ωB97X-D3(BJ) gives gaseous OsF3⁻ (quintet, anion of: osmium trifluoride) a shortest center-to-ligand Os-F distance of 1.927 Å, a center-to-ligand d_max(Os–F) of 2.034 Å, a smallest ∠(F–Os–F) of 95 ° and a θ_max(F–Os–F) of 171 °.